Calculated properties

## AlN(10-10), with one OH on each top Al and one H on each top N, band of the O-H stretch of OH bonded to Al (one mode per cell) at the reacting site after the step O-H* + MoO2Cl2 → O-MoO2Cl* + HCl, 0.9 nm² cell
r2SCAN+rVV10 results
remark: not checked against measurements; the product may have lower forms
infrared intensity (per cell, field normal to the surface): 19 km/mol

## single bismuth atom on the (10-10) face of ruthenium
r2SCAN+rVV10 results
remark: this method missed its lab check on metal adatoms; the slab's magnetism may be an artefact
adsorption energy from the free atom (negative if bound): -4.842 eV